Computed values

the reaction Al(acac)I2* → Al(acac)I* + I* on Al/Ir-terminated IrAl(110), acac: acetylacetonate
functional: harmonic transition-state theory on r2SCAN+rVV10//rev-vdW-DF2
remark: the same calculation in rev-vdW-DF2 missed its lab check on barriers
log10 k_fwd (s⁻¹) at 200 °C: 11.8
log10 k_fwd (s⁻¹) at 300 °C: 12.0
log10 k_fwd (s⁻¹) at 400 °C: 12.0
log10 of the backward rate constant in site⁻¹ s⁻¹ at 300 °C and unit coverages: 5.4
log10 of the reactive uptake coefficient per gas-surface collision at T = 300 °C: 0.0